ThIr5 (P6/mmm) | r²SCAN (remark: has imaginary modes; without LO-TO splitting) | top zone-centre optical mode: 208 1/cm
HgTe (F$\bar{4}$3m), valence-band holes | r2SCAN + spin-orbit coupling (remark: The undoped crystal's own electrons and holes change the coefficient by 10 μV/K or more up to 10¹⁹ per cm³ at 300 K, up to 10¹⁹ at 600 K and up to 10²⁰ at 900 K, and the second set's often at heavier doping and lower temperature too. Those values, of which some even have their sign reversed, hang on the gap, and on giving electrons and holes the same relaxation time. r2SCAN can close a real gap. HSE06 gives these bands no gap) | maximum S²σ/τ at 600 K for abs(S) ≥ 100 μV/K: 12 ×10¹⁰ W/(m K² s) | maximum S²σ/τ at 900 K for abs(S) ≥ 100 μV/K: 25 ×10¹⁰ W/(m K² s)